insertion reaction ScBr₃ + SiCl₂ → Sc(SiBrCl₂)Br₂ in the gas phase by ωB97X-D3(BJ) (remark: the bond is only partly broken in the product) => r(Sc···Br) in the product (cleaved bond) 2.58 Å, Mayer bond index for the cleaved Sc-Br bond in the product 0.65, Sc-Si distance in the product (new bond) 2.63 Å, Sc-Si Mayer BO (bond formed, product) 0.71, Si-Br distance in the product (new bond) 2.49 Å, Si-Br Mayer BO (bond formed, product) 0.64
initially bare TiN(100), then modified (N replaced by 3 F: 5.6 per nm²), recoil ejection of F from the surface, individual trajectory of fluorine recoiling perpendicularly outward from 0.02 Å below the slab's highest atom, initial kinetic energy 8.328 eV, 1 F–Ti bond to the surface, 0 K, 0.71 nm² cell by r2SCAN molecular dynamics (remark: the fragment may still share charge with the slab where its flight was stopped) => height gained by the fluorine atom after 54.48 fs 3.53 Å, height gained by the fluorine atom after 66.41 fs 4.07 Å
a-SiO₂ terminated by OH at an areal density of 4.1 nm⁻², band of the twist of CH2 bonded to two C (one mode per cell) at the reacting site after the step O-H* + Si(nPr)(OMe)3 → O-Si(nPr)(OMe)2* + MeOH, 1.5 nm² surface cell by r2SCAN+rVV10 (remark: one small patch, and a learned potential made the glass; the product may have lower forms) => share of the assigned vibration in the band 67 %
Si₂CN₄ (space group Aea2, no. 41), Ge-on-Si substitution (GeSi) by DD-RSH-CAM (remark: this charge state isn't settled) => d_NN(Ge–N) at q = +1 1.79 Å, displacement of Ge from the lattice site in charge state +1 0.09 Å, d_NN(Ge–N) at q = 0 1.79 Å, displacement of Ge from the lattice site in charge state 0 0.04 Å, d_NN(Ge–N) at q = -2 1.98 Å, displacement of Ge from the lattice site in charge state -2 0.46 Å
pristine Cu(111), pyridine adsorbed, surface cell area 0.88 nm² by rev-vdW-DF2//r2SCAN+rVV10 (remark: this method missed its lab check on desorption) => molecular ΔE_ads (negative for binding) -0.78 eV
ZnO (space group P63mc), Hg on Zn's site at the prismatic stacking fault on (11-20), with a shift of 1/2[1-101], charge 0 by r²SCAN => QTAIM charge of Hg in the site adjacent to the fault plane 0.94 e, nearest-neighbour distance of Hg at the site closest to the fault plane 2.099 Å, Bader charge on Hg in the bulk-like region far from the fault 0.92 e, shortest bond length of Hg in the bulk-like region away from the fault 2.226 Å, relaxation volume at a bulk-like site far from the fault plane 9.5 Å^3
gaseous 1-methylcyclopentadiene (MeCpH), C atom (bonded to H and 2 C; C-C 1.35 to 1.46 Å; the lower in binding energy of 2 such), one molecule in free space by r2SCAN ΔSCF on r2SCAN+rVV10 geometries => C 1s XPS binding energy on the vacuum scale with single-line experimental calibration 289.90 eV, C 1s BE shift from C with 4 bonded H neighbors in CH₄ vapor -0.94 eV, initial-state contribution to the C 1s core-level shift relative to C bonded to 4 H in gas-phase CH₄ 0.29 eV, C 1s final-state shift (screening part only) vs. C bonded to 4 H in CH₄(g) -1.23 eV
surface step CHCHCCH* + O* → CHCCHC* + OH* on the (211) face of iridium by optB88-vdW//rev-vdW-DF2 (remark: not checked against measurements) => reaction energy at infinite separation of the adsorbed species 0.29 eV
an isolated pair of neutral Li and N atoms, lowest electronic state found, relative to the separate atoms by scalar-relativistic r2SCAN (remark: not checked against measurements) => interaction energy at a separation of 0.6 Å 35.65 eV, interaction energy at a separation of 0.7 Å 22.86 eV, interaction energy at a separation of 0.8 Å 15.42 eV, interaction energy at a separation of 0.9 Å 10.50 eV, interaction energy at a separation of 1 Å 7.089 eV, interaction energy at a separation of 1.1 Å 4.492 eV
a-Si₃N₄ with an areal density of 4.3 per nm² for NH₂ and 4.3 per nm² for NH, reaction N-H* + MoO2Cl2 → N-MoO2Cl* + HCl at a full inhibitor layer of CF3COOH (bound by CF3COOH + NH2* → C2O2F3* + NH3; 3.4 per nm²), less one molecule per cell,, supercell area 1.16 nm², p_gas = 10 Pa by transition-state theory on optB88-vdW//r2SCAN+rVV10 (remark: not checked against measurements; its edge-sharing tetrahedra may be unusually reactive; one patch of a glass that a learned potential made; the slab has a lower form; with estimated vibrations) => common logarithm of the net per-site reaction rate in s⁻¹ at 250 °C, competition from other reactions ignored -1.7, common logarithm of the net per-site reaction rate in s⁻¹ at 400 °C, competition from other reactions ignored -1.5, common logarithm of the net per-site reaction rate in s⁻¹ at 550 °C, competition from other reactions ignored -1.4
the gas-phase reaction BH2(OiPr) → BH2(OH) + propene by CCSD(T)//PBE0-D3(BJ) (remark: not checked against measurements) => one-step enthalpy of the transition state relative to the reactants at 298 K 258.9 kJ/mol
layered hexagonal (held flat) AlN with Mg on 4.17% of the cation sites and Hf on 4.17% of the cation sites, stress-free, one quasi-random Al44Mg2Hf2N48 cell by r2SCAN+rVV10 => volume/cation 19.91 Å^3, axial ratio c/a 1.256
GaF₃(011̄2) at its fivefold site, reaction Ga* + 3 F* + 2 NH3(g) → Ga vacancy + GaF3(NH3)2(g) at a top Ga atom (originally bonded to 5 F), 2.01 nm² supercell by RPBE//r2SCAN+rVV10 (remark: not checked against measurements) => net reaction energy per atom removed 0.36 eV
transformation of surface-bound Cp into surface-bound CHCHCHCHCH on Ru(0001) by optB88-vdW//rev-vdW-DF2 (remark: not checked against measurements) => reaction energy at infinite separation of the adsorbed species 0.02 eV
interstitial H at the coincidence interface of Si-terminated CoSi2(111) with Ta-terminated WC-type TaN(0001), one solute atom per 0.86 nm², matched at 7:12 surface cells, rotated by 10.9°, TaN strained by -2.2% and -2.2% by r²SCAN (remark: this method missed its lab check; an idealized interface, with no sites tried inside the TaN; the conductor would break within itself first) => change in Griffith work of interfacial separation per solute atom (Rice-Wang, negative if embrittling), solute on the CoSi₂ fracture surface -0.18 eV, W_sep(segregated) − W_sep(clean) per unit area, solute on the CoSi₂ fracture surface -0.03 J/m²
pristine p(2×2)-reconstructed Ge(100) with buckled dimers, O atom (bonded to C, and to Ge of the surface) of intact adsorbed HCOOH, at a coverage of 0.78/nm² by r2SCAN ΔSCF on r2SCAN+rVV10 geometries (remark: less sure, as electrons probably drifted into a level that the hole pulls down) => O 1s XPS peak position on a binding-energy scale zeroed at the adsorbate-free surface's vacuum level and calibrated with one measured line 538.00 eV
gas-phase dissociative electron attachment e⁻ + BMe2(NHMe) → BMe2 + NHMe⁻ by B2GP-PLYP-D3(BJ)//ωB97X-D3(BJ) (remark: not checked against measurements) => 0 K thermochemical threshold energy 5.16 eV
Si-terminated C54-TiSi₂(111) surface with one Si atom at 4.4 Å depth replaced by W, cell edges a₀ < b₀ < c₀ by RPBE on rescaled rev-vdW-DF2 geometries (remark: the same calculation in rev-vdW-DF2 missed its lab check on pure metals; the clean surface is partly reconstructed) => substitutional energy of W at the Si site (μ_W and μ_Si from the pure solids) 1.89 eV
α-GaN, Si interstitial (Siᵢ), chemical potentials referenced to the elemental phases by rev-vdW-DF2 with HSE06 band edges (remark: a lower state may be missing; not checked against measurements) => ΔH_f (E_F = E_VBM + E_g/2) 5.30 eV, defect charge state q (E_F at midgap) 2 e
SiN(CH₃)₂* + H* → HN(CH₃)₂* + Si* on the Ni-terminated δ-Ni₂Si(100) surface (b < a < c) by r2SCAN+rVV10//rev-vdW-DF2 (remark: not checked against measurements; the surface itself rearranges) => reaction energy at infinite separation of the adsorbed species -0.13 eV
a-In–Ga–Zn–O with cation ratio In:Ga:Zn = 3:1:1, O atom (bonded to 3 In and 1 Ga at 1.90 to 2.36 Å), quenched structure 4, no defects by r2SCAN with semicore states (remark: such values missed their lab check; a learned potential made the glass) => C_Q (e²qQ/h) of ¹⁷O -2.10 MHz
IrAl (space group Pm-3m), free-standing 0.64 nm thick (110) film, 3 atomic layers, with 7.9 N atoms/nm² adsorbed in an ordered layer on the top face, 300 K, current along [1-10] by PBEsol on rescaled r2SCAN geometries (remark: not checked against measurements) => conductance per unit width in the ballistic limit 5.70 G₀/nm, Sharvin conductance per unit area 0.696 ×10¹⁵ S/m², ballistic conductance per area normalized to the bulk value 2.17, conductivity relative to bulk at the same constant relaxation time 1.11, ballistic conductance normalised by that of the bare film for the same transport direction 0.805
a-In–Ga–Zn–O with cation ratio In:Ga:Zn = 1:1:2, In atom (with a share of the trapped electrons; neighbours O at 2.11, 2.21, 2.31 and 2.52 Å; nearest metal Ga at 2.56 Å; 3.98 Å from the defect) at interstitial H (charge -1; as a hydroxyl; nearest metals Ga at 2.5 Å, In at 2.7 Å, Ga at 2.8 Å, In at 3.0 Å and Zn at 3.1 Å) by LAK on r2SCAN geometries (remark: such values missed their lab check, which had only other elements; a learned potential made the glass; the structure isn't a minimum in HSE06; metals trap two of the electrons, and in HSE06 such forms are almost never as stable as charge +1; includes a lasting rearrangement of the glass) => indium-115 quadrupolar coupling C_Q -387 MHz, η (EFG) 0.12
polar orthorhombic (Pca21) Hf0.5Zr0.5O2 with La on 6.25% of the cation sites and compensating vacancies on 1.56% of the O sites, (111) film at -3% biaxial strain, one quasi-random Hf15Zr15La2O63 cell, uniform polarization reversal with the polar and spacer layers swapping roles by r2SCAN+rVV10 (remark: not checked against measurements) => polarisation switching barrier 40.8 meV per formula unit, energy of the switched state referenced to the as-built state, dopants staying on the same sites 35.8 meV per formula unit, half of the polarisation reversal 2P_s along the c-axis 48.2 μC/cm2, P_s along the film normal 29.1 μC/cm2
free-standing (111) slab of polar orthorhombic (Pca21) ZrO₂ with 5 cation layers, c-axis polarization, 4 H₂O added to each side of the slab, in-plane cell area 46 Å² by r2SCAN+rVV10 (remark: not checked against measurements; some molecules are loosely bound and turn easily; sensitive to the arrangement of H; the k-mesh can miss a band edge) => ionization energy (IE) of the surface toward which the polarization points 4.60 eV, ionization potential of the negatively polarized surface 7.68 eV, electron affinity (EA) on the face with positive polarisation charge 1.27 eV, electron affinity (negative polarization face) 4.34 eV, calculated band gap E_g (counting any surface states) 3.33 eV
pristine Mo(110), Mo(CO)6 adsorbed on a full inhibitor layer of aniline (bound by aniline → C6H6N* + ½ H2; 2.6 per nm²), surface cell area 1.54 nm² by optB88-vdW//r2SCAN+rVV10 (remark: not checked against measurements) => molecular ΔE_ads (negative for binding) -0.60 eV
AlAs (space group F4̄3m, no. 216), 1/2[11̄0](111) slip, on the shuffle plane, electron density n_e = 10×10²⁰ /cm³ (free carriers) by HSE06 on r2SCAN geometries (remark: not checked against measurements) => unstable stacking fault energy γ_usf with in-plane relaxation also allowed 932 mJ/m²
a-In–Ga–Zn–O with cation ratio In:Ga:Zn = 1:3:2, H atom (neighbours Zn at 1.80 Å (which has 3 O); nearest O at 2.08 and 2.75 Å) with the most spin in its sphere at an O vacancy holding two H (charge +1; as two H on metals; the missing O was bonded to 1 In, 1 Ga and 2 Zn; nearest metals Ga at 1.7 Å, Zn at 1.9 Å, Zn at 2.3 Å, In at 2.8 Å and Zn at 3.5 Å) by LAK on r2SCAN geometries (remark: a learned potential made the glass; this form is never the stable one in HSE06) => s-projected atomic spin population (PAW sphere) 0.284 electrons
corundum (Al₂O₃), Au interstitial (Auᵢ), overall spin moment 1 μB when the defect charge is +2, 0 μB when it is +1 by r²SCAN (remark: the same atoms are lower as another defect; it has rearranged away from the named sites; such values missed their lab check) => emission linewidth at 0 K for electron capture by the +2 charge state 0.59 eV, emission bandwidth at 0 K for hole capture by a center of charge +1 0.53 eV
a shorted capacitor of wurtzite AlN (0001) between Pt(001) electrodes, 8 cation planes thick, fcc Pt strained to fit the film, abrupt single-domain model, at the interface that the polarization points toward by r2SCAN+rVV10 (remark: not checked against measurements) => distance between the film's outermost cation plane and the first electrode plane 2.37 Å, corrugation of the electrode plane nearest the film 0.15 Å, Bader charge per unit area of the electrode half nearer the interface -6.64 e/nm², average net charge on the film's outermost nitrogen atoms from Bader analysis -2.36 e, maximum protrusion of film nitrogen beyond the film's outermost cations -0.61 Å
a-InGaZnO₄ at a low density of 5.24 g/cm³, Zn atom (bonded to 4 O; 2.51 Å from the defect) at interstitial H (charge -1; as H on metal; nearest metals In at 1.8 Å, Zn at 2.0 Å, Zn at 2.4 Å, Zn at 2.5 Å and In at 3.2 Å) by r²SCAN (remark: not checked against measurements; a learned potential made the glass; usually not the lowest form at this charge; without the cell's charged background, about 0.2 eV higher per unit of positive charge; with the core hole its sign may differ) => initial-state zinc 1s core-electron binding energy minus its mean value in the film without defects -0.30 eV, Zn 1s binding energy shift in the initial-state approximation, relative to the same atom without the defect -0.17 eV
bilayer of MoSSe (S-Mo-Se from the bottom) sliding from AbA BcB to AbA CaC stacking, site order: bottom to top, uppercase = anion by r2SCAN+rVV10 (remark: not checked against measurements) => energy barrier for sliding out of AbA CaC stacking 11.90 meV per unit cell, peak interlayer shear stress (out of AbA BcB stacking) 506 MPa